Calculated properties

Task: estimate the optB88-vdW//rev-vdW-DF2 result for the reaction IrH(PF3)4(g) + 23/2 H2O(g) → Ir(s) + 23/4 O2(g) + 4 PH3(g) + 12 HF(g) (remark: this method missed its lab check, putting depositions too far uphill).
Answer: ΔE_elec of reaction 35.57 eV, reaction free energy at 200 °C with each gas at 1 bar 27.68 eV, reaction free energy at 300 °C with each gas at 1 bar 26.34 eV and reaction free energy at 400 °C with each gas at 1 bar 24.99 eV

Task: estimate the rev-vdW-DF2 result for the reaction of MoO₂I₂ gas with 3 CH₃CH(CH₃)OH gas to form solid molybdenum, 3 CH₃C(CH₃)O(g), 2 H₂O(g) and 2 HI(g) (remark: this method missed its lab check, putting depositions too far uphill).
Answer: ΔE_elec of reaction 2.78 eV, reaction free energy at 200 °C with each gas at 1 bar 0.11 eV, reaction free energy at 300 °C with each gas at 1 bar -0.36 eV and reaction free energy at 400 °C with each gas at 1 bar -0.82 eV

Q: What does r2SCAN+rVV10//rev-vdW-DF2 give for the reaction Ru(cymene)(chd)(g) + 16 NH3(g) → Ru(s) + 16 HCN(g) + 27 H2(g) (chd: 1,3-cyclohexadiene, cymene: p-cymene) (remark: this method missed its lab check, putting depositions too far uphill)?
A: The ΔE_elec of reaction is 39.50 eV, the reaction free energy at 200 °C with each gas at 1 bar is 16.42 eV, the reaction free energy at 300 °C with each gas at 1 bar is 12.92 eV and the reaction free energy at 400 °C with each gas at 1 bar is 9.35 eV.

Task: estimate the optB88-vdW//rev-vdW-DF2 result for the reaction Rh(C2H4)2Cp(g) + 49/4 O2(g) → Rh(s) + 9 CO2(g) + 13/2 H2O(g) (remark: this method missed its lab check, putting depositions too far uphill).
Answer: ΔE_elec of reaction -51.94 eV, reaction free energy at 200 °C with each gas at 1 bar -52.78 eV, reaction free energy at 300 °C with each gas at 1 bar -53.03 eV and reaction free energy at 400 °C with each gas at 1 bar -53.28 eV